orthorhombic ZrPtGe (Pnma, orthorhombic) was studied in r2SCAN meta-GGA, where its density of states N(E) averaged over approximately E_F ± 0.4 eV equals 0.244 states/eV per atom. monoclinic GaBi₅ (C2/c, monoclinic) (at 6 GPa) was studied in rev-vdW-DF2, where its density of states N(E) averaged over approximately E_F ± 0.4 eV equals 0.524 states/eV per atom. FeIr2Zn (P4/mmm) (+3% biaxial strain in the (001) plane, other dimensions held) was studied in DFT (PBEsol), where its density of states N(E) averaged over approximately E_F ± 0.4 eV equals 0.896 states/eV per atom, its largest on-site spin moment equals 2.525 μ_B, its orbital magnetic moment of the most magnetic element equals 0.108 μ_B, its strain energy per atom equals 34.08 meV atom⁻¹ and its mean in-plane stress σ_∥ (positive = tensile) equals 13.17 GPa. Within DFT (PBEsol), orthorhombic Mn₃Fe₃PdNi (Cmcm, orthorhombic) (at 1.5 GPa) is found to have a density of states N(E) averaged over approximately E_F ± 0.4 eV of 1.144 states/eV per atom, a spin polarization near the Fermi level of 15.20 % and a largest on-site spin moment of 2.902 μ_B. Co4Au5 (I4/mmm) (no spin) was studied in SCAN+rVV10, where its density of states N(E) averaged over approximately E_F ± 0.4 eV equals 1.826 states/eV per atom. cubic SrPtPb (P2₁3, cubic) (-1.5% biaxial strain in the (001) plane) was studied in r2SCAN meta-GGA, where its density of states N(E) averaged over approximately E_F ± 0.4 eV equals 0.478 states/eV per atom, its strain energy per atom equals 3.010 meV atom⁻¹ and its mean in-plane stress σ_∥ (positive = tensile) equals -1.037 GPa. orthorhombic Ir₅Co (Amm2, orthorhombic) (spins up-down-up-down) was studied in AM05, where its density of states N(E) averaged over approximately E_F ± 0.4 eV equals 1.306 states/eV per atom and its largest on-site spin moment equals 0.899 μ_B. Within r2SCAN meta-GGA, hexagonal UCoAl₄ (P-62m, hexagonal) (+2% uniaxial strain along [0001]) (remark: doubtful) is found to have a density of states N(E) averaged over approximately E_F ± 0.4 eV of 0.607 states/eV per atom, a spin polarization near the Fermi level of 29.46 %, a largest on-site spin moment of 2.011 μ_B, a strain energy per atom of 3.368 meV atom⁻¹ and a uniaxial tensile stress (negative in compression) of 3.354 GPa. Within r2SCAN meta-GGA, monoclinic VMoB₂ (Pm, monoclinic) is found to have a density of states N(E) averaged over approximately E_F ± 0.4 eV of 0.432 states/eV per atom. hexagonal Cu₉InSn₂ (P-6m2, hexagonal) was studied in DFT-LDA, where its density of states N(E) averaged over approximately E_F ± 0.4 eV equals 0.348 states/eV per atom. tetragonal MnPd₈ (I4/mmm, tetragonal) (spins alternating (101) planes) was studied in HSE12s, where its density of states N(E) averaged over approximately E_F ± 0.4 eV equals 0.475 states/eV per atom, its spin polarization near the Fermi level equals -57.31 % and its largest on-site spin moment equals 4.628 μ_B. tetragonal Fe₃AlSiGe (P4/mmm, tetragonal) was studied in TASK, where its density of states N(E) averaged over approximately E_F ± 0.4 eV equals 0.574 states/eV per atom. Within DFT-LDA, VMo4S4Se6 (P3m1) is found to have a density of states N(E) averaged over approximately E_F ± 0.4 eV of 0.507 states/eV per atom and a largest on-site spin moment of 0.004 μ_B. Fe2TeS6 (P42/mnm) was studied in AM05, where its density of states N(E) averaged over approximately E_F ± 0.4 eV equals 0.706 states/eV per atom, its spin polarization near the Fermi level equals -14.93 % and its largest on-site spin moment equals 2.035 μ_B. Within DFT (PBEsol), HfZr2Li3 (I4/mmm) is found to have a density of states N(E) averaged over approximately E_F ± 0.4 eV of 1.036 states/eV per atom. tetragonal Ti₈Fe₆IrPt (I4/mmm, tetragonal) was studied in OFR2, where its density of states N(E) averaged over approximately E_F ± 0.4 eV equals 0.787 states/eV per atom. Within HSE06 hybrid DFT, hexagonal W₃GaC₂ (P6₃/mmc, hexagonal) is found to have a density of states N(E) averaged over approximately E_F ± 0.4 eV of 0.490 states/eV per atom. tetragonal Mn₅Fe₂Pt₇ (P4/mmm, tetragonal) was studied in HSE06 hybrid DFT (remark: not the ground state), where its density of states N(E) averaged over approximately E_F ± 0.4 eV equals 0.310 states/eV per atom, its spin polarization near the Fermi level equals -31.02 % and its largest on-site spin moment equals 4.379 μ_B. Within r2SCAN+D3(BJ), monoclinic SmS₂ (P2₁/c, monoclinic) is found to have a density of states N(E) averaged over approximately E_F ± 0.4 eV of 0.769 states/eV per atom, a spin polarization near the Fermi level of 83.34 % and a largest on-site spin moment of 5.057 μ_B. Within SCAN, orthorhombic TiRuAl (Amm2, orthorhombic) is found to have a density of states N(E) averaged over approximately E_F ± 0.4 eV of 0.893 states/eV per atom. KUCuS3 (Cmcm) was studied in DFT (PBEsol), where its density of states N(E) averaged over approximately E_F ± 0.4 eV equals 0.951 states/eV per atom, its spin polarization near the Fermi level equals 96.81 % and its largest on-site spin moment equals 1.971 μ_B. Within BLYP, tetragonal Ta₂W₃TiC₆ (P4mm, tetragonal) is found to have a density of states N(E) averaged over approximately E_F ± 0.4 eV of 0.414 states/eV per atom. Within DFT (PBEsol), Pb2Sn3HgTe6 (C2/m) (-1.6% uniaxial strain along [010]) is found to have a density of states N(E) averaged over approximately E_F ± 0.4 eV of 0.313 states/eV per atom and a uniaxial tensile stress (negative in compression) of -0.760 GPa. hexagonal Y₃NiLiCuAl₃ (P-62c, hexagonal) was studied in DFT-LDA, where its density of states N(E) averaged over approximately E_F ± 0.4 eV equals 0.801 states/eV per atom.